Nb3W3AlSn (R3) by PET-OMAD-S (machine-learned potential) -> volume 16.7 A^3/atom